1. CuAu-I-type AsGa₂Sb: PET-OMAD-S+D3(BJ) (machine-learned potential) volume 24.7 Å³ per atom
2. BiSbTe₃, two-dimensional structure, strained +6% along both in-plane axes: PBE+D3 lowest optical-branch frequency at the BZ center (negative for an imaginary mode) 32.38 cm⁻¹
3. Li2TaNbO6 (R3), -1.6% uniaxial strain along [0001]: GGA-PBE average lateral strain 0.432 %
4. h-boron nitride, -1% isotropic strain within the (0001) plane: rev-vdW-DF2 lattice constant a 2.487 Å, c 6.574 Å, density 2.341 g/cm^3, average nearest-neighbor distance 1.436 Å, smallest first-neighbour distance of boron 1.436 Å, longest B–X distance (X = first-shell neighbor) 1.436 Å; vs measured: unstrained BN (hexagonal (layered), P63/mmc): a = 2.504, c = 6.661 Å; unstrained BN (hexagonal, P63/mmc): density 2.26 g/cm³
5. La2FeAlO6 (R-3), -1.5% uniaxial strain along [0001]: GGA-PBEsol lattice constant a 5.513 Å, c 12.80 Å, density 6.752 g/cm^3, average nearest-neighbor distance 2.009 Å, smallest first-neighbour distance of oxygen 1.894 Å, longest O–X distance (X = first-shell neighbor) 1.998 Å
6. AuGaSeTe (P6̄m2, hexagonal): PBE+D3(BJ) density 7.024 g/cm^3, average nearest-neighbor distance 2.522 Å, lattice constant a 4.112 Å, c 15.29 Å, ⟨d⟩ from the Au site to its 4 NNs 2.563 Å
7. Janus SnSSe (P3m1): PBE+D3(BJ) volume 24.1 Å³ per atom
8. As₃Ga₄Sb (P4̄3m, cubic), under uniaxial strain of +3% in the [110] direction: GGA-PBEsol volume 24.5 Å³ per atom
9. Mo₃S₈Ta (P6̄m2, hexagonal): r2SCAN+D3(BJ)-ATM (remark: doubtful: it includes the strain energy of another functional's geometry) formation energy from the elements -1.10 eV atom⁻¹
10. As₃GaIn₃P (Amm2, orthorhombic): MACE-MPA-0 (machine-learned potential) volume 27.5 Å³ per atom
11. Hg₂SSe (Cm, monoclinic), +1.2% isotropic strain within the (001) plane: GGA-PBEsol strain energy E_s 1.272 meV per atom, mean in-plane stress σ_∥ (positive = tensile) 0.701 GPa
12. In₂SSe (P3̄m1, trigonal), +0.5% isotropic strain within the (0001) plane: PBEsol+D3(BJ) directionally averaged hole effective mass (harmonic mean) 0.148 m0, strain energy E_s 0.630 meV per atom, mean in-plane stress σ_∥ (positive = tensile) 0.415 GPa
13. cesium silver indium chloride double perovskite (Fm3̄m, cubic), +1.5% isotropic strain within the (001) plane: GGA-PBE strain energy E_s 0.945 meV per atom, mean in-plane stress σ_∥ (positive = tensile) 0.299 GPa
14. AuKS₅ (Ibam, orthorhombic), applied [010]–[001] shear of +2.4%: GGA-PBEsol (remark: doubtful: the differences between the cells may be largely numerical noise or rounding) directionally averaged hole effective mass (harmonic mean) 1.674 m0
15. B₂NP (Cmm2, orthorhombic), at p = 1.5 GPa: GFN1-xTB (tight binding) lowest optical-branch frequency at the BZ center (negative for an imaginary mode) -170.8 cm⁻¹
16. CsMn₂Na₇O₆ (C2/m, monoclinic): PBE+U lattice constant a 11.46 Å, lattice parameter b 4.345 Å, c 11.25 Å, conventional unit cell angle β 90.60 deg
17. hexagonal GeMnNi: GGA-PBE lattice constant a 4.085 Å, c 5.261 Å, density 8.134 g/cm^3, average nearest-neighbor distance 2.449 Å, smallest first-neighbour distance of germanium 2.359 Å, longest Ge–X distance (X = first-shell neighbor) 2.701 Å; vs measured: a = 4.066, c = 5.392 Å (Ni2In type)
18. cubic O₃SrV (Pm3̄m, cubic): GGA-PBE electronic DOS in a window of about ±0.2 eV centered on the Fermi energy 0.316 states/eV per atom, near-E_F spin polarization 14.80 %
19. Cd5ZnP2BiAs (Amm2): GGA-PBEsol lattice constant a 6.752 Å, lattice parameter b 8.620 Å, c 8.484 Å, density 6.545 g/cm^3, average nearest-neighbor distance 2.523 Å
20. InGa5N6 (P31m), +2% biaxial strain in the (10-10) plane: GFN1-xTB (tight binding) strain energy E_s 6.217 meV per atom, mean in-plane stress σ_∥ (positive = tensile) 3.576 GPa
21. lanthanum lutetium oxide (P3m1, trigonal), constrained to the YLuO₃ lattice: GGA-PBEsol average nearest-neighbor distance 2.206 Å, ⟨d⟩ from the La site to its 7 NNs 2.383 Å
22. wurtzite SiGe (P63mc): PBE0@PBE theoretical min. direct gap 1.695 eV
23. AcCl3 (P63/m), on the lattice of AcBr3: r2SCAN+D4 lowest optical-branch frequency at the BZ center (negative for an imaginary mode) 53.50 cm⁻¹, average high-frequency dielectric constant 2.964, n_avg (long-wavelength limit, mean over directions) 1.722, signed birefringence (n_ε − n_ω) 0.078
24. Al₃Te₄ (Fd3̄m, cubic): GGA-PBEsol density 5.094 g/cm^3, average nearest-neighbor distance 2.693 Å, lattice constant a 11.55 Å, mean first-shell distance at the Al site 2.767 Å